DFT results

Q: What does DD-RSH-CAM give for the nitrogen interstitial in cuprite Cu2O (remark: this charge state isn't settled)?
A: The shortest N–Cu separation, defect charge +1 is 1.88 Å and the shortest N–Cu separation, defect charge 0 is 1.90 Å.